At the PBEsol on HSE06 geometries level, C on N's site next to Ga on Al's site in wurtzite AlN (P63mc) (charge +1, spin 1, about C1 symmetry, nucleus: Al with 3 N at 1.85 Å and 1 C at 2.15 Å, 2.15 Å from the atom with the most spin) shows a quadrupole coupling eQVzz/h of ²⁷Al of 15.8 MHz and a net spin on the atom (in its Voronoi cell) of 0.067 electrons. At the r2SCAN on HSE06 geometries level, a nearest-neighbor F_O–Hf_Al pair in α-alumina (No. 167) (charge -1, spin 1/2, about C1 symmetry, nucleus: Al with 1 F at 1.76 Å and 5 O at 1.93 to 2.01 Å, 3.01 Å from the atom with the most spin) shows a quadrupole coupling eQVzz/h of ²⁷Al of -4.45 MHz and a net spin on the atom (in its Voronoi cell) of 0.074 electrons.